Simulation summary

When the S–Ba complex (S_O–Ba_Hf) in baddeleyite-type HfO2 (charge -1, spin 1/2, on the O site with 3 Hf at a mean 2.08 Å, about C1 symmetry, nucleus: O with 3 Hf at 2.06 to 2.25 Å and 1 S at 2.31 Å, 2.31 Å from the atom with the most spin) is calculated with DFT-HSE06 (remark: this charge is never the stable one), the smallest-magnitude principal value of the ¹⁷O hyperfine tensor is -12.3 MHz, the ¹⁷O A-tensor eigenvalue of intermediate magnitude is -13.2 MHz, the principal component of A(¹⁷O) with the largest absolute value is -159 MHz and the core-polarization contribution to the ¹⁷O isotropic hyperfine coupling constant is 41.8 MHz.